Relaxed structures from a DFT study of SiH2Cl2 adsorbed on Si-terminated MnP-type RhSi(011) (axes b < a < c) precovered with 17.7 F per nm²

They can include metastable forms and reference structures, such as a clean host or a free molecule. Learned potentials proposed many of the starting structures, and made any amorphous part.

A slab (F28Rh48Si48), relaxed in rev-vdW-DF2 with the first 48 atoms held:
124
Lattice="13.2151 0 0 -5.5688 11.9845 0 0 0 27.5" pbc="T T F"
Si 12.645 1.027 6
Si 5.431 1.414 6
Si 7.949 4.023 6
Si 0.735 4.41 6
Si 3.253 7.019 6
Si 9.255 7.406 6
Si -1.443 10.016 6
Si 4.559 10.403 6
Rh 10.353 0.718 6.726
Rh 1.421 2.201 6.726
Rh 5.657 3.714 6.726
Rh 9.94 5.197 6.726
Rh 0.961 6.71 6.726
Rh 5.244 8.194 6.726
Rh -3.735 9.707 6.726
Rh 0.548 11.19 6.726
Rh 3.475 0.243 6.992
Rh 7.711 1.756 6.992
Rh -1.221 3.239 6.992
Rh 3.015 4.752 6.992
Rh 7.298 6.235 6.992
Rh -1.681 7.748 6.992
Rh 2.602 9.231 6.992
Rh 6.838 10.744 6.992
Si 3.701 2.543 7.718
Si 9.702 2.93 7.718
Si -0.995 5.539 7.718
Si 5.006 5.926 7.718
Si 7.524 8.535 7.718
Si 0.31 8.922 7.718
Si 2.828 11.531 7.718
Si -4.386 11.918 7.718
Si 0.161 2.173 8.795
Si 6.162 2.559 8.795
Si 8.68 5.169 8.795
Si 1.466 5.556 8.795
Si 3.984 8.165 8.795
Si -3.23 8.552 8.795
Si -0.712 11.161 8.795
Si 5.289 11.548 8.795
Rh 6.848 0.35 9.521
Rh 11.084 1.863 9.521
Rh 2.152 3.346 9.521
Rh 6.388 4.859 9.521
Rh -2.544 6.343 9.521
Rh 1.692 7.856 9.521
Rh 5.975 9.339 9.521
Rh -3.004 10.852 9.521
Rh -0.482 4.391 9.733
Rh 4.236 1.409 9.771
Rh 8.443 2.922 9.815
Rh 3.736 5.908 9.82
Rh 8.054 7.403 9.782
Rh -0.95 8.906 9.821
Rh 3.361 10.405 9.788
Rh 7.574 11.914 9.808
Si 1.962 1.106 10.436
Si 5.764 7.082 10.443
Si 10.463 4.094 10.456
Si 1.07 10.085 10.45
Si 9.133 0.733 10.605
Si 4.402 3.721 10.581
Si -0.263 6.691 10.56
Si 8.256 9.721 10.586
Si 5.519 0.367 11.619
Si 11.636 0.707 11.61
Si 0.824 3.444 11.592
Si 6.927 3.648 11.643
Si 9.281 6.326 11.611
Si 2.214 6.653 11.606
Si 4.627 9.33 11.591
Si -2.461 9.657 11.639
Rh 11.77 3.017 12.082
Rh 7 5.951 12.11
Rh 2.324 8.946 12.103
Rh -2.334 11.983 12.083
Rh 7.486 1.393 12.238
Rh -1.955 7.317 12.197
Rh 6.599 10.375 12.186
Rh 0.653 1.16 12.29
Rh 9.174 4.096 12.349
Rh 2.809 4.326 12.289
Rh 4.44 7.104 12.319
Rh -0.22 10.105 12.349
Rh 4.996 2.657 12.539
Rh 0.347 5.697 12.573
Rh 8.853 8.77 12.605
Rh 4.221 11.765 12.636
F 2.319 10.971 13.549
F 6.954 7.84 13.664
F -0.239 7.998 13.939
F 5.58 5.559 14.043
F -1.239 5.204 14.05
F 0.961 2.193 14.226
F 11.51 2.34 14.205
Si 5.903 9.155 14.238
F -2.721 11.294 14.183
Si 6.869 0.261 14.349
Si 2.348 3.134 14.292
Si -4.069 10.341 14.343
Si 10.262 1.271 14.409
Si 5.624 3.951 14.401
F 9.668 4.886 14.414
Si -2.616 6.263 14.39
F 4.742 7.986 14.426
F 2.006 8.595 14.379
F 0.128 11.06 14.423
Si 1.209 7.157 14.469
F 3.33 1.899 14.646
F 2.605 6.293 14.555
F 9.272 7.253 14.556
F 4.785 10.348 14.593
F -5.162 11.514 14.574
F 9.086 2.324 14.679
F 7.13 3.865 14.908
F 5.885 1.434 14.97
F 7.813 0.13 15.637
F 2.012 3.909 15.635
F 6.741 9.282 15.593
F 4.722 3.889 15.706
F 10.671 0.637 15.796
F -2.037 6.586 15.834
F -3.77 9.688 15.752
F 0.674 6.896 15.933
